{"formula": "amorphous gallium zinc oxide with an atomic Ga:Zn ratio of 1:1", "case": "Ga atom (bonded to 4 O; 3.14 Å from the defect) at interstitial H (charge -1; as H on metal; nearest metals Zn at 1.7 Å, Zn at 1.7 Å, Ga at 3.1 Å, Ga at 3.2 Å and Ga at 3.4 Å)", "xc": "DFT (r2SCAN)", "remark": "not checked against measurements; a learned potential made the glass; usually not the lowest form at this charge; without the cell's charged background, about 0.2 eV higher per unit of positive charge; with the core hole its sign may differ", "Ga 1s binding energy shift in the initial-state approximation, relative to the Ga mean in the pristine film [eV]": -0.25, "ΔEB(Ga 1s, initial state) with respect to the same site in the defect-free cell [eV]": -0.17}
{"formula": "(010) surface of fluorinated β-Ga2O3, 11.6 F atoms/nm²", "case": "ligand transfer F* + Al(CH3)3 → CH3* + AlF(CH3)2, which hands CH3 to a top Ga atom (originally bonded to 3 F and 2 O), 1.37 nm² surface cell", "xc": "HSE06-D3(BJ)//r2SCAN+rVV10", "remark": "r2SCAN+rVV10 missed its lab check on barriers; a bond has opened before the start, over an unknown barrier; a more strongly bound state lies off this path; the saddle may be that of another motion; the surface is metastable, as it has a lower form", "Ea,overall (largest rise from any state to a later one, incl. desorption) [eV]": 1.54}
{"formula": "InAl3P4", "sg": "P-43m", "case": "Pt_In defect, alloy with ordered site occupancies", "xc": "DFT (r2SCAN)", "remark": "the spin is unsure", "unpaired-spin count for q = +2": 1, "unpaired-spin count for q = -2": 1, "m_loc(Pt), q = +2, PAW-sphere projection [Bohr magnetons]": 0.25, "m_loc(Pt), q = -2, PAW-sphere projection [Bohr magnetons]": 0.35}
{"formula": "adsorbed NH2N on Ir(100)", "xc": "rev-vdW-DF2", "total net Bader charge summed over the adsorbate atoms [e]": -0.16, "work-function difference between the surface with and without the adsorbate, one adsorbate per 1.19 nm² [eV]": -1.03, "highest-frequency harmonic mode of the adsorbate [cm^-1]": 3520}
{"formula": "H interstitial defect in a-In-Ga-Sn-Zn-O (In:Ga:Sn:Zn = 2:1:1:2 at.)", "case": "site average", "xc": "HSE06 (relaxed in HSE06) + transition-state theory with r2SCAN prefactors", "remark": "a learned potential made the glass; not checked against measurements", "log10 proton hopping rate [s⁻¹], lowest-Ea jump to a neighboring O, charge +1, 100 °C": 4.2, "log10 proton hopping rate [s⁻¹], lowest-Ea jump to a neighboring O, charge +1, 250 °C": 6.7, "log10 proton hopping rate [s⁻¹], lowest-Ea jump to a neighboring O, charge +1, 400 °C": 8.2}
{"formula": "amorphous oxide with a metal composition of In:Ga:Zn = 3:1:1", "case": "Ga atom (with a share of the trapped electrons; neighbours O at 1.83, 1.86 and 1.86 Å; nearest metal In at 2.76 Å; 1.73 Å from the defect) at an O vacancy (charge 0; the missing O was bonded to 2 In and 1 Ga; nearest metals In at 1.6 Å, Ga at 1.7 Å, In at 2.2 Å, In at 3.1 Å and Zn at 3.5 Å)", "xc": "DFT (r2SCAN)", "remark": "not checked against measurements; a learned potential made the glass; with the core hole its sign may differ", "Ga 1s binding energy shift in the initial-state approximation, relative to the Ga mean in the pristine film [eV]": 0.22, "ΔEB(Ga 1s, initial state) with respect to the same site in the defect-free cell [eV]": 0.40}
{"formula": "amorphous In-Zn oxide (In:Zn = 2:1)", "case": "H atom (neighbours In at 1.84 Å (which has 5 O), In at 1.96 Å (5 O); nearest O at 2.72 and 2.77 Å) at interstitial H (charge -1; as H on metal; nearest metals In at 1.8 Å, In at 2.0 Å, Zn at 2.9 Å, Zn at 3.1 Å and In at 3.4 Å)", "xc": "LAK on r2SCAN geometries", "remark": "such values missed their lab check, which had only other elements; a learned potential made the glass; usually not the lowest form at this charge", "²H quadrupole coupling constant C_Q [MHz]": 0.069, "electric-field-gradient (EFG) asymmetry η": 0.07}
{"formula": "amorphous indium zinc oxide with an atomic In:Zn ratio of 1:2", "case": "O atom (bonded to 4 Zn at 1.98 to 2.02 Å), no defects, quench #5", "xc": "HSE06 on r2SCAN geometries", "remark": "such values missed their lab check; a learned potential made the glass", "C_Q(¹⁷O) [MHz]": -2.57}